DFT results

PET-OMat-S (machine-learned potential) predicts that Ni4Bi2Sb2As3P (space group P1) has a shear sound speed (polycrystalline) of 2.114 km s⁻¹ and a θD from the mean sound velocity of 265.7 K.